Computed values

[r2SCAN meta-GGA] Y2MnGaC in P4/mmm: NN Mn–C separation = 1.97 Å, NN Y–C separation = 2.46 Å, NN Y–Ga separation = 3.16 Å
[r2SCAN meta-GGA] Pd2Pt3Cu in C2/c: formation energy per atom = -0.08 eV/atom